Simulation summary

compound; theory; remark; result
amorphous As–Sb–Se (26 at.% As, 40 at.% Sb and 34 at.% Se); r2SCAN+rVV10; "a learned potential made the glass; this method failed its lab check; its conductivities tend to be low"; Allen-Feldman thermal conductivity (600 K) 0.182 W/(m K)
amorphous Sn44Al35In21 oxide; r2SCAN+rVV10; "a learned potential made the glass; this method failed its lab check; its conductivities tend to be low"; "Allen-Feldman thermal conductivity (100 K) 0.394 W/(m K); Allen-Feldman thermal conductivity (150 K) 0.543 W/(m K); Allen-Feldman thermal conductivity (200 K) 0.653 W/(m K); Allen-Feldman thermal conductivity (250 K) 0.732 W/(m K); Allen-Feldman thermal conductivity (400 K) 0.863 W/(m K); Allen-Feldman thermal conductivity (500 K) 0.904 W/(m K)"
amorphous Hf51Al34Ti15 oxide; r2SCAN+rVV10; "a learned potential made the glass; this method failed its lab check; its conductivities tend to be low"; "Allen-Feldman thermal conductivity (100 K) 0.397 W/(m K); Allen-Feldman thermal conductivity (150 K) 0.584 W/(m K); Allen-Feldman thermal conductivity (200 K) 0.735 W/(m K); Allen-Feldman thermal conductivity (250 K) 0.848 W/(m K); Allen-Feldman thermal conductivity (400 K) 1.04 W/(m K); Allen-Feldman thermal conductivity (500 K) 1.10 W/(m K)"
amorphous Si:H (19 at.% H, mass density 2.291 g cm⁻³); r2SCAN+rVV10; "a learned potential made the glass; this method failed its lab check; its conductivities tend to be low"; "Allen-Feldman thermal conductivity (100 K) 0.389 W/(m K); Allen-Feldman thermal conductivity (150 K) 0.502 W/(m K); Allen-Feldman thermal conductivity (200 K) 0.569 W/(m K); Allen-Feldman thermal conductivity (250 K) 0.610 W/(m K); Allen-Feldman thermal conductivity (400 K) 0.666 W/(m K); Allen-Feldman thermal conductivity (500 K) 0.682 W/(m K)"
amorphous Si0.66Al0.14Ti0.12B0.08Ox; r2SCAN+rVV10; "a learned potential made the glass; this method failed its lab check; its conductivities tend to be low"; "Allen-Feldman thermal conductivity (100 K) 0.441 W/(m K); Allen-Feldman thermal conductivity (150 K) 0.613 W/(m K); Allen-Feldman thermal conductivity (200 K) 0.732 W/(m K); Allen-Feldman thermal conductivity (250 K) 0.819 W/(m K); Allen-Feldman thermal conductivity (400 K) 0.975 W/(m K); Allen-Feldman thermal conductivity (500 K) 1.03 W/(m K)"
amorphous Ge23In12Se65; r2SCAN+rVV10; "a learned potential made the glass; this method failed its lab check; its conductivities tend to be low"; Allen-Feldman thermal conductivity (600 K) 0.161 W/(m K)
amorphous In–Ge–Se (6 at.% In, 46 at.% Ge and 48 at.% Se); r2SCAN+rVV10; "a learned potential made the glass; this method failed its lab check; its conductivities tend to be low"; Allen-Feldman thermal conductivity (600 K) 0.219 W/(m K)
amorphous Nb0.62Bi0.38Ox; r2SCAN+rVV10; "a learned potential made the glass; this method failed its lab check; its conductivities tend to be low"; "Allen-Feldman thermal conductivity (100 K) 0.340 W/(m K); Allen-Feldman thermal conductivity (150 K) 0.463 W/(m K); Allen-Feldman thermal conductivity (200 K) 0.552 W/(m K); Allen-Feldman thermal conductivity (250 K) 0.616 W/(m K); Allen-Feldman thermal conductivity (400 K) 0.721 W/(m K); Allen-Feldman thermal conductivity (500 K) 0.754 W/(m K)"
amorphous C:H (41 at.% H, mass density 1.718 g cm⁻³); r2SCAN+rVV10; "a learned potential made the glass; this method failed its lab check; its conductivities tend to be low"; Allen-Feldman thermal conductivity (600 K) 1.33 W/(m K)
amorphous Ge–Te–Se (33 at.% Ge, 40 at.% Te and 27 at.% Se); r2SCAN+rVV10; "a learned potential made the glass; this method failed its lab check; its conductivities tend to be low"; Allen-Feldman thermal conductivity (600 K) 0.133 W/(m K)
amorphous Sn0.46In0.24Ge0.22Al0.08Ox; r2SCAN+rVV10; "a learned potential made the glass; this method failed its lab check; its conductivities tend to be low"; Allen-Feldman thermal conductivity (600 K) 0.840 W/(m K)
amorphous Ge45Ga16Se39; r2SCAN+rVV10; "a learned potential made the glass; this method failed its lab check; its conductivities tend to be low"; Allen-Feldman thermal conductivity (600 K) 0.264 W/(m K)
amorphous Ge–As–Te–Se (17 at.% Ge, 31 at.% As, 23 at.% Te and 29 at.% Se); r2SCAN+rVV10; "a learned potential made the glass; this method failed its lab check; its conductivities tend to be low"; Allen-Feldman thermal conductivity (600 K) 0.136 W/(m K)
amorphous Zn58In23Sn19 oxide; r2SCAN+rVV10; "a learned potential made the glass; this method failed its lab check; its conductivities tend to be low"; "Allen-Feldman thermal conductivity (100 K) 0.461 W/(m K); Allen-Feldman thermal conductivity (150 K) 0.598 W/(m K); Allen-Feldman thermal conductivity (200 K) 0.691 W/(m K); Allen-Feldman thermal conductivity (250 K) 0.754 W/(m K); Allen-Feldman thermal conductivity (400 K) 0.849 W/(m K); Allen-Feldman thermal conductivity (500 K) 0.876 W/(m K)"
amorphous In55Zn26W19 oxide; r2SCAN+rVV10; "a learned potential made the glass; this method failed its lab check; its conductivities tend to be low"; "Allen-Feldman thermal conductivity (100 K) 0.407 W/(m K); Allen-Feldman thermal conductivity (150 K) 0.523 W/(m K); Allen-Feldman thermal conductivity (200 K) 0.601 W/(m K); Allen-Feldman thermal conductivity (250 K) 0.654 W/(m K); Allen-Feldman thermal conductivity (400 K) 0.737 W/(m K); Allen-Feldman thermal conductivity (500 K) 0.763 W/(m K)"
amorphous Ag–Ge–Sb–Se (15 at.% Ag, 15 at.% Ge, 20 at.% Sb and 50 at.% Se); r2SCAN+rVV10; "a learned potential made the glass; this method failed its lab check; its conductivities tend to be low"; Allen-Feldman thermal conductivity (600 K) 0.184 W/(m K)
amorphous hafnium germanium oxide (Ge/(Hf+Ge) = 0.07); r2SCAN+rVV10; "a learned potential made the glass; this method failed its lab check; its conductivities tend to be low"; Allen-Feldman thermal conductivity (600 K) 0.959 W/(m K)
amorphous silicon-boron-nitrogen (24 at.% Si, 55 at.% B and 21 at.% N, mass density 2.446 g cm⁻³); r2SCAN+rVV10; "a learned potential made the glass; the alloy has partly unmixed; this method failed its lab check; its conductivities tend to be low"; "Allen-Feldman thermal conductivity (100 K) 0.426 W/(m K); Allen-Feldman thermal conductivity (150 K) 0.663 W/(m K); Allen-Feldman thermal conductivity (200 K) 0.841 W/(m K); Allen-Feldman thermal conductivity (250 K) 0.969 W/(m K); Allen-Feldman thermal conductivity (400 K) 1.18 W/(m K); Allen-Feldman thermal conductivity (500 K) 1.25 W/(m K)"
amorphous In55Ga45 oxide; r2SCAN+rVV10; "a learned potential made the glass; this method failed its lab check; its conductivities tend to be low"; Allen-Feldman thermal conductivity (600 K) 0.932 W/(m K)
amorphous Sb14Sn10Te76; r2SCAN+rVV10; "a learned potential made the glass; this method failed its lab check; its conductivities tend to be low"; "Allen-Feldman thermal conductivity (100 K) 0.149 W/(m K); Allen-Feldman thermal conductivity (150 K) 0.155 W/(m K); Allen-Feldman thermal conductivity (200 K) 0.157 W/(m K); Allen-Feldman thermal conductivity (250 K) 0.158 W/(m K); Allen-Feldman thermal conductivity (400 K) 0.159 W/(m K); Allen-Feldman thermal conductivity (500 K) 0.159 W/(m K)"
amorphous Al0.54Hf0.25La0.21Ox; r2SCAN+rVV10; "a learned potential made the glass; this method failed its lab check; its conductivities tend to be low"; Allen-Feldman thermal conductivity (600 K) 1.03 W/(m K)
amorphous SiKOx (Si:K = 87:13); r2SCAN+rVV10; "a learned potential made the glass; this method failed its lab check; its conductivities tend to be low"; Allen-Feldman thermal conductivity (600 K) 0.970 W/(m K)
amorphous Hf-Si-O-N (cation ratio Hf:Si = 62:38, N/(N+O) = 0.27); r2SCAN+rVV10; "a learned potential made the glass; this method failed its lab check; its conductivities tend to be low"; Allen-Feldman thermal conductivity (600 K) 0.811 W/(m K)
amorphous hafnium silicon oxide (Si/(Hf+Si) = 0.08); r2SCAN+rVV10; "a learned potential made the glass; this method failed its lab check; its conductivities tend to be low"; "Allen-Feldman thermal conductivity (100 K) 0.395 W/(m K); Allen-Feldman thermal conductivity (150 K) 0.543 W/(m K); Allen-Feldman thermal conductivity (200 K) 0.656 W/(m K); Allen-Feldman thermal conductivity (250 K) 0.739 W/(m K); Allen-Feldman thermal conductivity (400 K) 0.875 W/(m K); Allen-Feldman thermal conductivity (500 K) 0.918 W/(m K)"